Computed values

Within r2SCAN, a Ga atom (bonded to 4 O; 2.99 Å from the defect) at an O vacancy holding one H (charge -1; as H on metal; the missing O was bonded to 2 Ga and 1 Zn; nearest metals Ga at 1.6 Å, Zn at 1.7 Å, Ga at 2.1 Å, Ga at 3.1 Å and Zn at 3.5 Å) in melt-quenched amorphous InGaZnO4 (quench rate 3 K/ps) (remark: not checked against measurements; a learned potential made the glass; it may ionize in a larger cell; metals trap two of the electrons, and in HSE06 such forms are almost never as stable as charge +1; without the cell's charged background, about 0.2 eV higher per unit of positive charge; with the core hole its sign may differ) is found to have an initial-state Ga 1s binding-energy shift (relative to its element's mean in the defect-free film) of 0.03 eV and an initial-state Ga 1s binding-energy shift (relative to the same atom without the defect) of 0.03 eV.
Within r2SCAN, a Ga atom (neighbours O at 1.85, 1.86 and 1.86 Å; H at 1.61 Å; nearest metal Ga at 3.08 Å; 1.61 Å from the defect) at an O vacancy holding one H (charge +1; as H on metal; the missing O was bonded to 1 In, 2 Ga and 1 Zn; nearest metals Ga at 2.0 Å, Ga at 2.2 Å, Zn at 2.2 Å, In at 2.6 Å and Ga at 2.9 Å) in amorphous In-Ga-Zn oxide (In:Ga:Zn = 2:3:1) (remark: not checked against measurements; a learned potential made the glass; includes a lasting rearrangement of the glass; without the cell's charged background, about 0.2 eV higher per unit of positive charge; with the core hole its sign may differ) is found to have an initial-state Ga 1s binding-energy shift (relative to its element's mean in the defect-free film) of 0.34 eV and an initial-state Ga 1s binding-energy shift (relative to the same atom without the defect) of 0.23 eV.
Within r2SCAN, a Ga atom (bonded to 5 O; 3.90 Å from the defect) at an O vacancy holding one H (charge +1; as H on metal; the missing O was bonded to 1 In, 1 Ga and 2 Zn; nearest metals In at 1.9 Å, Zn at 2.0 Å, Zn at 2.1 Å, Ga at 2.2 Å and Ga at 3.6 Å) in amorphous mixed oxide of indium, gallium and zinc in the atomic proportions 2:1:1 (remark: not checked against measurements; a learned potential made the glass; without the cell's charged background, about 0.2 eV higher per unit of positive charge; with the core hole its sign may differ) is found to have an initial-state Ga 1s binding-energy shift (relative to its element's mean in the defect-free film) of 0.07 eV and an initial-state Ga 1s binding-energy shift (relative to the same atom without the defect) of 0.15 eV.
A Ga atom (bonded to 5 O; 2.95 Å from the defect) at an O vacancy holding two H (charge 0; as two H on metals; the missing O was bonded to 1 In and 2 Ga; nearest metals Ga at 1.9 Å, Ga at 2.0 Å, In at 2.2 Å, In at 3.2 Å and Ga at 3.2 Å) in amorphous InGaO_x (In/Ga = 1/1) was studied in r2SCAN (remark: not checked against measurements; a learned potential made the glass; with the core hole its sign may differ), where its initial-state Ga 1s binding-energy shift (relative to its element's mean in the defect-free film) equals -0.16 eV and its initial-state Ga 1s binding-energy shift (relative to the same atom without the defect) equals -0.04 eV.
Within r2SCAN, a Ga atom (bonded to 4 O; 3.53 Å from the defect) at an O vacancy holding one H (charge +1; as H on metal; the missing O was bonded to 2 In, 1 Ga and 1 Zn; nearest metals In at 2.1 Å, Zn at 2.2 Å, In at 2.2 Å, Ga at 2.4 Å and In at 3.6 Å) in amorphous mixed oxide of indium, gallium and zinc in the atomic proportions 10:1:1 (remark: not checked against measurements; a learned potential made the glass; without the cell's charged background, about 0.2 eV higher per unit of positive charge; with the core hole its sign may differ) is found to have an initial-state Ga 1s binding-energy shift (relative to its element's mean in the defect-free film) of -0.07 eV and an initial-state Ga 1s binding-energy shift (relative to the same atom without the defect) of 0.05 eV.
A Ga atom (bonded to 4 O; 3.39 Å from the defect) at interstitial H (charge +1; as a hydroxyl; nearest metals Ga at 2.4 Å, Ga at 2.5 Å, Ga at 3.0 Å, Ga at 3.3 Å and Ga at 3.4 Å) in amorphous Ga2O3 was studied in r2SCAN (remark: not checked against measurements; a learned potential made the glass; without the cell's charged background, about 0.2 eV higher per unit of positive charge; with the core hole its sign may differ), where its initial-state Ga 1s binding-energy shift (relative to its element's mean in the defect-free film) equals 0.31 eV and its initial-state Ga 1s binding-energy shift (relative to the same atom without the defect) equals 0.12 eV.
A Ga atom (bonded to 5 O; 3.78 Å from the defect) at an O vacancy (charge 0; the missing O was bonded to 2 In and 1 Ga; nearest metals Ga at 1.6 Å, In at 1.8 Å, In at 1.9 Å, In at 3.1 Å and Ga at 3.3 Å) in amorphous mixed oxide of indium, gallium and zinc in the atomic proportions 4:2:3 was studied in r2SCAN (remark: not checked against measurements; a learned potential made the glass; with the core hole its sign may differ), where its initial-state Ga 1s binding-energy shift (relative to its element's mean in the defect-free film) equals -0.16 eV and its initial-state Ga 1s binding-energy shift (relative to the same atom without the defect) equals 0.11 eV.
Within r2SCAN, a Ga atom (bonded to 5 O; 3.72 Å from the defect) at an O vacancy holding two H (charge +2; as one H on metal and a hydroxyl; the missing O was bonded to 1 In and 2 Ga; nearest metals Ga at 1.8 Å, In at 2.1 Å, Ga at 2.2 Å, In at 3.3 Å and Ga at 3.6 Å) in amorphous InGaO_x (In/Ga = 1/2) (remark: not checked against measurements; a learned potential made the glass; the structure isn't a minimum in HSE06; without the cell's charged background, about 0.2 eV higher per unit of positive charge; with the core hole its sign may differ) is found to have an initial-state Ga 1s binding-energy shift (relative to its element's mean in the defect-free film) of 0.03 eV and an initial-state Ga 1s binding-energy shift (relative to the same atom without the defect) of 0.03 eV.
Within r2SCAN, a Ga atom (bonded to 4 O; to 5 O without the defect; 2.51 Å from the defect) at an O vacancy holding one H (charge -1; as H on metal; the missing O was bonded to 3 In and 1 Ga; nearest metals In at 1.7 Å, Ga at 2.2 Å, In at 2.2 Å, Ga at 2.5 Å and Ga at 3.5 Å) in amorphous InGaO_x (In/Ga = 2/1) (remark: not checked against measurements; a learned potential made the glass; metals trap two of the electrons, and in HSE06 such forms are almost never as stable as charge +1; without the cell's charged background, about 0.2 eV higher per unit of positive charge; with the core hole its sign may differ) is found to have an initial-state Ga 1s binding-energy shift (relative to its element's mean in the defect-free film) of 0.37 eV and an initial-state Ga 1s binding-energy shift (relative to the same atom without the defect) of 0.58 eV.
A Ga atom (bonded to 4 O; 2.39 Å from the defect) at interstitial H (charge -1; as a hydroxyl; nearest metals Zn at 2.3 Å, Ga at 2.4 Å, Ga at 2.4 Å, In at 2.8 Å and In at 2.9 Å) in amorphous In-Ga-Zn oxide (In:Ga:Zn = 2:2:1) was studied in r2SCAN (remark: not checked against measurements; a learned potential made the glass; it may ionize in a larger cell; metals trap two of the electrons, and in HSE06 such forms are almost never as stable as charge +1; without the cell's charged background, about 0.2 eV higher per unit of positive charge; with the core hole its sign may differ), where its initial-state Ga 1s binding-energy shift (relative to its element's mean in the defect-free film) equals -0.10 eV and its initial-state Ga 1s binding-energy shift (relative to the same atom without the defect) equals -0.25 eV.
Within r2SCAN, a Ga atom (bonded to 5 O; 3.44 Å from the defect) at an O vacancy holding one H (charge -1; as H on metal; the missing O was bonded to 3 Ga; nearest metals Ga at 1.8 Å, Ga at 1.9 Å, Ga at 2.3 Å, Zn at 3.1 Å and Zn at 3.2 Å) in amorphous Ga-Zn oxide (Ga:Zn = 1:1) (remark: not checked against measurements; a learned potential made the glass; metals trap two of the electrons, and in HSE06 such forms are almost never as stable as charge +1; without the cell's charged background, about 0.2 eV higher per unit of positive charge; with the core hole its sign may differ) is found to have an initial-state Ga 1s binding-energy shift (relative to its element's mean in the defect-free film) of 0.03 eV and an initial-state Ga 1s binding-energy shift (relative to the same atom without the defect) of -0.24 eV.
A Ga atom (with a share of the trapped electrons; neighbours O at 1.86, 1.87 and 1.89 Å; nearest metal Ga at 2.40 Å; 2.95 Å from the defect) at interstitial H (charge -1; as a hydroxyl; nearest metals Zn at 2.6 Å, In at 2.6 Å, In at 2.7 Å, Ga at 3.0 Å and Ga at 3.1 Å) in amorphous mixed oxide of indium, gallium and zinc in the atomic proportions 1:3:2 was studied in r2SCAN (remark: not checked against measurements; a learned potential made the glass; metals trap two of the electrons, and in HSE06 such forms are almost never as stable as charge +1; without the cell's charged background, about 0.2 eV higher per unit of positive charge; with the core hole its sign may differ), where its initial-state Ga 1s binding-energy shift (relative to its element's mean in the defect-free film) equals -0.19 eV and its initial-state Ga 1s binding-energy shift (relative to the same atom without the defect) equals -0.19 eV.
A Ga atom (bonded to 4 O; to 5 O without the defect; 2.33 Å from the defect) at an O vacancy (charge 0; the missing O was bonded to 1 Ga and 3 Zn; nearest metals Zn at 1.3 Å, Zn at 1.6 Å, Zn at 1.8 Å, Ga at 2.3 Å and Zn at 3.3 Å) in amorphous GaZnO_x (Ga/Zn = 1/5) was studied in r2SCAN (remark: not checked against measurements; a learned potential made the glass; with the core hole its sign may differ), where its initial-state Ga 1s binding-energy shift (relative to its element's mean in the defect-free film) equals 0.01 eV and its initial-state Ga 1s binding-energy shift (relative to the same atom without the defect) equals 0.13 eV.
A Ga atom (bonded to 4 O; 3.00 Å from the defect) at interstitial H (charge +1; as a hydroxyl; nearest metals In at 2.6 Å, In at 2.7 Å, In at 2.7 Å, Zn at 2.9 Å and Ga at 3.0 Å) in amorphous mixed oxide of indium, gallium and zinc in the atomic proportions 3:1:2 was studied in r2SCAN (remark: not checked against measurements; a learned potential made the glass; the structure isn't a minimum in HSE06; without the cell's charged background, about 0.2 eV higher per unit of positive charge; with the core hole its sign may differ), where its initial-state Ga 1s binding-energy shift (relative to its element's mean in the defect-free film) equals 0.36 eV and its initial-state Ga 1s binding-energy shift (relative to the same atom without the defect) equals -0.05 eV.
A Ga atom (with a share of the trapped electrons; neighbours O at 1.87, 2.00, 2.04 and 2.08 Å; nearest metal In at 2.64 Å; 1.99 Å from the defect) at an O vacancy (charge 0; the missing O was bonded to 1 In and 2 Ga; nearest metals Ga at 2.0 Å, In at 2.0 Å, Ga at 2.7 Å, Ga at 3.2 Å and In at 3.5 Å) in amorphous In-Ga oxide (In:Ga = 3:1) was studied in r2SCAN (remark: not checked against measurements; a learned potential made the glass; with the core hole its sign may differ), where its initial-state Ga 1s binding-energy shift (relative to its element's mean in the defect-free film) equals 0.17 eV and its initial-state Ga 1s binding-energy shift (relative to the same atom without the defect) equals 0.25 eV.
A Ga atom (bonded to 4 O; 3.01 Å from the defect) at interstitial H (charge +1; as a hydroxyl; nearest metals Ga at 2.4 Å, Zn at 2.5 Å, Ga at 2.7 Å, Ga at 2.8 Å and Zn at 2.8 Å) in amorphous GaZnO_x (Ga/Zn = 2/1) was studied in r2SCAN (remark: not checked against measurements; a learned potential made the glass; without the cell's charged background, about 0.2 eV higher per unit of positive charge; with the core hole its sign may differ), where its initial-state Ga 1s binding-energy shift (relative to its element's mean in the defect-free film) equals 0.14 eV and its initial-state Ga 1s binding-energy shift (relative to the same atom without the defect) equals 0.08 eV.